Computed values

substitutional C on the Si site near the SiO2/4H-SiC(1-100) interface, a-SiO2 side, 5.8 Å from interface 1, site with 4 O nearest neighbors by HSE06 (remark: one site in one model; one charge is only metastable; includes a wider rearrangement of the stack; not converged with the cell's size; its depth differs with its charge; this method missed its lab check) -> 0/-1 trap level above the valence band edge of 4H-SiC 4.12 eV, depth of the 0/-1 charge transition level below the conduction band edge of 4H-SiC -0.98 eV, 0/-1 CTL referenced to the VBM of amorphous SiO2 6.42 eV, (0/-1) charge transition level below the CBM of amorphous SiO2 1.05 eV